Simulation summary

Sr24InSb8O3(BO3)7 (P-6m2) by r2SCANh -> calculated band gap 2.7 eV
ScMg2Ni (I4/mmm, #139) by r2SCAN -> bulk modulus 58 GPa
Ba2Ce2O5 (Pbam, #55) by r2SCAN -> formation energy -3.2 eV/atom
Hf7Ta (P-6m2, #187), non-spin-polarized by r2SCAN -> volume 22 Å³/atom
HoMn2Ge2 (I4/mmm) by r2SCAN -> density 7.81 g/cm³, energy above competing phases -64 meV/atom, states at Fermi level 0.50 per eV per atom
Ac4GeTe3 (Cmmm) by PBEsol -> formation energy -1.4 eV/atom
Fe15Ir (Pm-3m, #221), nickel interstitial by r2SCAN (remark: with the framework broken) -> binding energy of one added Ni atom -3.86 eV
BaPb(BO3)2 (R-3) by HSE06 with spin-orbit coupling where it matters, over all directions -> mean electron effective mass 0.89 m_e
(113)-oriented Ti4MnRu3 surface (P4/mmm, #123) by r2SCAN -> surface energy 2.8 J/m2
Sr2Zr3O8 (C2/m) by DD-r2SCANH with spin-orbit coupling -> excess of the least direct gap over the band gap by DD-r2SCANH 0.18 eV
CoP2O6 (cobalt(II) metaphosphate) (C2/c, #15) by r2SCAN+U+rVV10 -> largest atomic moment 2.63 μB, magnetisation 0.00 T, lead of parallel spins over the best other order -2 meV per magnetic atom
FeB-type YPt by r2SCAN+rVV10 -> volume 22 Å³/atom